DFT results

Compound  Symmetry  Method  Result
orthorhombic LiFeSe$_4$O$_{10}$  Pnc2  r2SCAN+U  u$_{rms}$(Li) along a at 298 K 0.135 Å; rms displacement of Li along the b axis at 298 K 0.143 Å; root mean square atomic displacement (Li, ∥ c, 298 K) 0.135 Å; u$_{rms}$(Fe) along a at 298 K 0.087 Å; rms displacement of Fe along the b axis at 298 K 0.084 Å; root mean square atomic displacement (Fe, ∥ c, 298 K) 0.079 Å
Ba2CaF6  Immm  r²SCAN  u$_{rms}$(F) along a at 298 K 0.125 Å; rms displacement of F along the b axis at 298 K 0.111 Å; root mean square atomic displacement (F, ∥ c, 298 K) 0.113 Å
MnGaSn  I4/mmm  r²SCAN  root mean square atomic displacement (Mn, ∥ c, 298 K) 0.087 Å; square root of the mean-square displacement (MSD) of Mn along an axis normal to c at 298 K 0.094 Å; root mean square atomic displacement (Ga, ∥ c, 298 K) 0.090 Å; square root of the mean-square displacement (MSD) of Ga along an axis normal to c at 298 K 0.100 Å; root mean square atomic displacement (Sn, ∥ c, 298 K) 0.081 Å; square root of the mean-square displacement (MSD) of Sn along an axis normal to c at 298 K 0.096 Å
LaCu3S3  R-3  r²SCAN  root mean square atomic displacement (La, ∥ c, 298 K) 0.085 Å; square root of the mean-square displacement (MSD) of La along an axis normal to c at 298 K 0.085 Å; root mean square atomic displacement (Cu, ∥ c, 298 K) 0.123 Å; square root of the mean-square displacement (MSD) of Cu along an axis normal to c at 298 K 0.126 Å; root mean square atomic displacement (S, ∥ c, 298 K) 0.094 Å; square root of the mean-square displacement (MSD) of S along an axis normal to c at 298 K 0.090 Å